Compound; Symmetry; Theory; Remark; E − E(I-42m ordering) [meV per atom]
Li2HgSiSe4; Ama2; rev-vdW-DF2; doubtful: it includes the strain energy of another functional's geometry; 6.786
monoclinic NaMg2InSe4; C2, monoclinic; r2SCAN meta-GGA; -; 10.66